DFT results

La<sub>4</sub>FeOS<sub>6</sub> (space group #8) (at 300 kelvin) was studied in r²SCAN, where its cubic forces at classical thermal displacements percent of harmonic equals 18, its four phonon percent of heat carrying phonons scattering equals 15 and its tunnelling percent of conductivity equals 33.